Simulation summary

According to r²SCAN, Ca8CuN2 (C2/m) has a reflectivity at 450 nm of 27 %, a reflectivity at 550 nm of 34 %, a reflectivity at 633 nm of 42 % and a reflectivity at 650 nm of 43 %. At the r²SCAN level, N2 Nb1 Ti1 (P4/mmm, #123) shows a reflectivity at 450 nm of 70 %, a reflectivity at 550 nm of 86 %, a reflectivity at 633 nm of 91 % and a reflectivity at 650 nm of 92 %. At the r²SCAN level, Cu1 Pd6 Sc1 (P4/mmm, #123) shows a reflectivity at 450 nm of 65 %, a reflectivity at 550 nm of 56 %, a reflectivity at 633 nm of 50 % and a reflectivity at 650 nm of 51 %. At the r²SCAN level, Ag2 Au3 In1 (Cmmm, #65) shows a reflectivity at 450 nm of 66 %, a reflectivity at 550 nm of 77 %, a reflectivity at 633 nm of 79 % and a reflectivity at 650 nm of 80 %. At the r²SCAN level, Al3 Cu1 Pd1 (Cmc2<sub>1</sub>, #36) shows a reflectivity at 450 nm of 64 %, a reflectivity at 550 nm of 64 %, a reflectivity at 633 nm of 63 % and a reflectivity at 650 nm of 62 %. According to r²SCAN, Ba2AgSn (P21/m) has a reflectivity at 450 nm of 41 %, a reflectivity at 550 nm of 42 %, a reflectivity at 633 nm of 41 % and a reflectivity at 650 nm of 41 %. According to r²SCAN, Al1 Hf1 Ru1 (Cmcm, #63) has a reflectivity at 450 nm of 47 %, a reflectivity at 550 nm of 47 %, a reflectivity at 633 nm of 46 % and a reflectivity at 650 nm of 47 %. At the r²SCAN level, Co3 Fe1 Ti2 (R-3m, #166) shows a reflectivity at 450 nm of 56 %, a reflectivity at 550 nm of 56 %, a reflectivity at 633 nm of 62 % and a reflectivity at 650 nm of 62 %. According to r²SCAN, LaIr2Ge2 (I4/mmm) has a reflectivity at 450 nm of 45 %, a reflectivity at 550 nm of 43 %, a reflectivity at 633 nm of 45 % and a reflectivity at 650 nm of 45 %. According to r²SCAN, Cu1 Ga2 Li4 Ni1 (P-4m2, #115) has a reflectivity at 450 nm of 65 %, a reflectivity at 550 nm of 69 %, a reflectivity at 633 nm of 71 % and a reflectivity at 650 nm of 72 %. At the r²SCAN level, Ir1 Ni1 Ti1 Zn1 (I-4m2, #119) shows a reflectivity at 450 nm of 54 %, a reflectivity at 550 nm of 55 %, a reflectivity at 633 nm of 55 % and a reflectivity at 650 nm of 55 %. At the r²SCAN level, B20 In1 Ni21 (Pm-3m, #221) shows a reflectivity at 450 nm of 43 %, a reflectivity at 550 nm of 45 %, a reflectivity at 633 nm of 48 % and a reflectivity at 650 nm of 50 %. According to r²SCAN, Mn1 Ti1 Zr1 (Imma, #74) has a reflectivity at 450 nm of 49 %, a reflectivity at 550 nm of 58 %, a reflectivity at 633 nm of 56 % and a reflectivity at 650 nm of 56 %. At the r²SCAN level, ZrIrSi (Pnma) shows a reflectivity at 450 nm of 46 %, a reflectivity at 550 nm of 48 %, a reflectivity at 633 nm of 51 % and a reflectivity at 650 nm of 52 %. At the r²SCAN level, CaMg2Rh2 (P4/mbm) shows a reflectivity at 450 nm of 50 %, a reflectivity at 550 nm of 51 %, a reflectivity at 633 nm of 56 % and a reflectivity at 650 nm of 57 %. According to r²SCAN, Ba2 In3 Mg1 Sn4 (P-4m2, #115) has a reflectivity at 450 nm of 61 %, a reflectivity at 550 nm of 58 %, a reflectivity at 633 nm of 56 % and a reflectivity at 650 nm of 55 %. According to r²SCAN, As3 Pd3 Sr2 (Immm, #71) has a reflectivity at 450 nm of 39 %, a reflectivity at 550 nm of 40 %, a reflectivity at 633 nm of 44 % and a reflectivity at 650 nm of 44 %. According to r²SCAN, TiNb3 (P4/mmm) has a reflectivity at 450 nm of 52 %, a reflectivity at 550 nm of 49 %, a reflectivity at 633 nm of 58 % and a reflectivity at 650 nm of 61 %. At the r²SCAN level, ordered Ga<sub>0.75</sub>Al<sub>0.25</sub> (Imm2, #44) shows a reflectivity at 450 nm of 96 %, a reflectivity at 550 nm of 96 %, a reflectivity at 633 nm of 96 % and a reflectivity at 650 nm of 96 %. At the r²SCAN level, Al1 Mo1 W2 (Ama2, #40) shows a reflectivity at 450 nm of 55 %, a reflectivity at 550 nm of 58 %, a reflectivity at 633 nm of 57 % and a reflectivity at 650 nm of 57 %. At the r²SCAN level, As3 Sc4 Te1 (P6<sub>3</sub>/mmc, #194) shows a reflectivity at 450 nm of 42 %, a reflectivity at 550 nm of 38 %, a reflectivity at 633 nm of 35 % and a reflectivity at 650 nm of 35 %. According to r²SCAN, Au1 Eu1 Ge1 (Imm2, #44) has a reflectivity at 450 nm of 48 %, a reflectivity at 550 nm of 48 %, a reflectivity at 633 nm of 45 % and a reflectivity at 650 nm of 44 %. According to r²SCAN, Sr3Ag2Si4 (C2/m) has a reflectivity at 450 nm of 41 %, a reflectivity at 550 nm of 36 %, a reflectivity at 633 nm of 40 % and a reflectivity at 650 nm of 40 %. At the r²SCAN level, Ir6 Mg1 P4 (P-6m2, #187) shows a reflectivity at 450 nm of 45 %, a reflectivity at 550 nm of 48 %, a reflectivity at 633 nm of 42 % and a reflectivity at 650 nm of 41 %.